When the band of the rock of CH3 bonded to Al and Ru (the higher in wavenumber of 2 such; one mode per cell) at the reacting site after the step AlMe3 → AlMe2* + Me* on pristine Ru(0001) slab (in-plane cell area of 1.0 nm²) is calculated with r²SCAN+rVV10 (remark: not checked against measurements; the product may have lower forms), the I_IR per cell (E ⊥ surface) is 0.0 km/mol. When the band of the Si-O stretch of OH bonded to Si (mixed with the bend of OH bonded to Si; motion of the slab's own bonds; the lower in wavenumber of 2 such; 2 modes per cell) at the reacting site before the step O-MoCl4* + BEt3 → O-MoEtCl3* + BEt2Cl (earlier: MoCl5 binds at O-H and loses Cl as HCl) on alpha-cristobalite SiO2 (101) surface carrying 4.9 × 10¹⁴ single silanols/cm² (in-plane cell area of 1.6 nm²) is calculated with r²SCAN+rVV10 (remark: not checked against measurements), the I_IR per cell (E ⊥ surface) is 32 km/mol. When the band of the umbrella of GeH3 bonded to Si (2 modes per cell) at the reacting site after the step Ge2H6(g) → GeH3* + GeH3* (at two neighbouring top atoms (bare Si and bare Si)) on otherwise H-terminated Si(111) (in-plane cell area of 1.2 nm²) is calculated with r²SCAN+rVV10 (remark: not checked against measurements; the product may have lower forms), the I_IR per cell (E ⊥ surface) is 130 km/mol. When the band of the antisymmetric C-H stretch of CH3 bonded to Si (the lower in wavenumber of 2 such; one mode per cell) at the reacting site after the step O-H* + O-SiMe2(NMe2)* → (O)2SiMe2* + HNMe2 (earlier: SiMe2(NMe2)2 binds at O-H and loses NMe2 as HNMe2) on amorphous InGaZnO4 with 6.9 OH per nm² (1.2 nm² cell) is calculated with rev-vdW-DF2 (remark: not checked against measurements; one small patch, and a learned potential made the glass; the product may have lower forms), the I_IR per cell (E ⊥ surface) is 3.2 km/mol. When the band of the rock of NH2 bonded to Si (2 modes per cell) at the reacting site before the step N-H* + SiMe3Cl → N-SiMe2Cl* + CH4 on β-Si3N4(0001) with 6.0 NH2 and 6.0 NH per nm² (1.5 nm² cell) is calculated with r²SCAN+rVV10 (remark: not checked against measurements; less sure, as it couples to atoms that were held), the I_IR per cell (E ⊥ surface) is 6.1 km/mol. When the band of the bend of OH bonded to Mo and two Zr (the lower in wavenumber of 2 such; one mode per cell) at the reacting site after the step O-H* + MoO2Cl2 → O-MoO2Cl* + HCl on hydroxylated (001) surface of monoclinic ZrO2 with 7.5 bridging OH groups per nm² (in-plane cell area of 1.1 nm²) is calculated with r²SCAN+rVV10 (remark: not checked against measurements; the product may have lower forms; less sure, as it couples to atoms that were held), the I_IR per cell (E ⊥ surface) is 1.9 km/mol. When the band of the Hf-Cl stretch of Cl bonded to two Hf (one mode per cell) at the reacting site after the step O-H* + HfCl4 → O-HfCl3* + HCl on hydroxylated (001) surface of monoclinic HfO2 with 7.6 bridging OH groups per nm² (in-plane cell area of 1.1 nm²) is calculated with PBEsol (remark: not checked against measurements; the product may have lower forms; less sure, as it couples to atoms that were held; rough, from few k-points), the infrared band strength per cell, summed over the two in-plane axes is 140 km/mol.